At the PW91 level, P2Pb2S7 [C2] (remark: doubtful: it includes the strain energy of another functional's geometry) shows a formation enthalpy of -0.37 eV/atom.

According to DFT (PBE), a neutral N interstitial in willemite-II Si3N4 [I-43d] (28-atom cell) has a total magnetic moment per cell of 1 Bohr magnetons and a maximum site-projected spin moment of 0.181 Bohr magnetons.

According to DFT (PBE), the (010) surface of CoAl6 [Immm] (7.5 Å film) has a work function φ of 4.06 eV.

According to DFT-LDA, HgMgSe2 [P3m1] has a mean atomic volume of 26.6 A^3/atom.

According to PBE0@PBE, strontium nitride fluoride(11-20) [R-3m] (7.6 Å film) has a calculated bandgap energy of 2.10 eV.

According to DFT-LDA, Ge2Si2TaTi [F222] has an electronic DOS in a window of about ±0.4 eV centered on the Fermi energy of 0.308 states/eV per atom.

According to WC, the C_N defect in aluminum nitride [Fm-3m] (3.7% C) (remark: doubtful: the moment doesn't fit the electron count, so bands are partly filled on this k-mesh) has a total magnetic moment per cell of 0.782 Bohr magnetons and a maximum site-projected spin moment of 0.268 Bohr magnetons.

At the PBEsol+D3(BJ) level, the (0001) surface of beta-Ge3N4 [P63/m] (7.8 Å film) shows a conduction band minimum below the vacuum level of 5.20 eV.